LAK on r2SCAN geometries gives a Ga atom (bonded to 5 O at 1.86 to 2.02 Å) in glassy Ga2O3 (pristine structure from quench run 1) (remark: such values missed their lab check; a learned potential made the glass) a quadrupole coupling C_Q of ⁷¹Ga of -9.0 MHz. r²SCAN predicts that a Ga atom (bonded to 4 O at 1.81 to 1.88 Å) (the 2nd highest in coupling of 4 such) in reduced-density amorphous InGaZnO4 (ρ = 5.24 g cm⁻³) (pristine structure from quench run 3) (remark: such values missed their lab check; a learned potential made the glass) has a quadrupole coupling C_Q of ⁷¹Ga of -8.9 MHz and a field-gradient asymmetry η of 0.65.